First-principles data

[PBE+D3(BJ)] Au2AgIn2 (P3m1), +1.5% (0001) biaxial strain: lattice constant a = 3.091 Å, lattice constant c = 24.77 Å, density = 11.85 g/cm³, mean distance to the nearest neighbour = 2.943 Å, shortest distance from Au to its first shell of neighbours = 2.850 Å, longest distance from Au to its first shell of neighbours = 3.091 Å
[PBE0@PBE] Cs4ZnCl6 (Im-3m): computed smallest direct gap = 6.125 eV
[r²SCAN] Pb2SeTe (P4mm), uniaxial strain ∥ [001]: -0.5% (remark: without LO-TO splitting): highest zone-center phonon frequency = 104 cm-1
[PBE+D3(BJ)] InGaSe2 (R3m), in the InGaS2 lattice (remark: without LO-TO splitting): highest zone-center phonon frequency = 287 cm-1